Computed values

Sc5Se6 (C2/m) was studied in r2SCAN, where its magnetic moment equals 0.00 μB per atom. Ag7Cd3Ga9Te20 (R3, No. 146) was studied in r2SCAN+rVV10, where its magnetic moment equals 0.00 μB per atom. CuPdAl2O4 (R-3m) was studied in r2SCAN, where its magnetic moment equals 0.00 μB per atom. delta-dinickel silicide was studied in r2SCAN, where its magnetic moment equals 0.00 μB per atom. La2Ga2Te (R-3m, No. 166) was studied in r2SCAN+rVV10, where its magnetic moment equals 0.00 μB per atom. Ga2Al5P5S3 (Cmc21, No. 36) was studied in r2SCANh, where its magnetic moment equals 0.00 μB per atom. ReCuAl2 (P4/mmm, No. 123) was studied in r2SCAN, where its magnetic moment equals 0.00 μB per atom. HgGeSe (P21/m, No. 11) was studied in r2SCAN+rVV10, where its magnetic moment equals 0.00 μB per atom.